* rhombohedral Ga2NAs (R3m, #160): PBEsol volumetric mass density 5.698 g/cm3, mean nearest-neighbour distance 2.089 angstrom, cell length a 3.574 angstrom, lattice parameter c 18.05 angstrom, avg. NN distance at the N site (4 neighbors) 2.081 angstrom
* ZnSiN2 (R3m): PBEsol cell length a 3.058 angstrom, lattice parameter c 15.49 angstrom, volumetric mass density 4.822 g/cm3, mean nearest-neighbour distance 1.779 angstrom, shortest center-to-vertex distance in the Zn coordination polyhedron 1.931 angstrom, distance from Zn to its farthest first-shell neighbor 2.093 angstrom
* vanadium diselenide, freestanding sheet, uniaxial Δa/a0 = +0.5%, with a the shortest lattice vector: PBE (remark: not the ground state) electron work function 5.01 eV
* orthorhombic HgCdSTe (Pmm2, #25): PBE0 theoretical lowest direct bandgap 1.222 eV
* rhombohedral PbBi2TiO6 (lead bismuth titanium oxide) (R3, #146), biaxial ε∥ = -1%, (0001) plane: r2SCAN hole effective mass (harmonic mean over directions) 0.974 mₑ, energy difference ΔE with respect to the unstrained lattice 1.957 meV/atom, average in-plane normal stress (+ tensile, − compressive) -2.005 GPa
* W3TaS4Se4 (P3m1), +0.8% biaxial strain in the (0001) plane: PBE+D3(BJ) cell length a 3.278 angstrom, lattice parameter c 24.75 angstrom, volumetric mass density 8.483 g/cm3, mean nearest-neighbour distance 2.481 angstrom, shortest center-to-vertex distance in the S coordination polyhedron 2.425 angstrom, distance from S to its farthest first-shell neighbor 2.447 angstrom
* trigonal MoWS3Se (P3m1, #156), biaxial ε∥ = -2%, (0001) plane: PBE+D3(BJ) volume per atom 17.3 Å³/atom
* cubic yttrium trihydride, biaxial ε∥ = -2.4%, (001) plane: AM05 theoretical band gap 0.00 eV; vs observed: unstrained YH3 (hexagonal, P-3c1): band gap = 2.6 eV
* rhombohedral Hf2WTi2C5 (hafnium tungsten titanium carbide) (R3m, #160), under uniaxial strain of +2.25% in the [1-100] direction: PBEsol mean transverse strain ε_trans -0.464 %
* tetragonal lead(II) oxide (P4/nmm, #129), lattice parameters set to SnO values: PBE+D3(BJ) lowest optical phonon frequency at Γ (imaginary shown as negative) 94.46 cm⁻¹
* In5P4As (Imm2), +1.5% uniaxial strain along [010]: PBE+D4 volume per atom 26.5 Å³/atom
* cubic Ti-Ni-Al compound TiNiAl2 (Fm-3m, #225), pressure: 4.5 GPa: PBE (remark: doubtful) magnetic moment 0.00 Bohr magnetons per atom